Simulation summary

r²SCAN gives amorphous SiO2/largely crystalline HfO2 with an oxide layer whose cations are 75% Pa and 25% Nb (remark: a learned potential made the glass) a threshold voltage shift ΔV_th of -0.155 V, a thickness increase of 3.311 Å and a formation energy per cation from the crystalline oxide of 0.109 eV.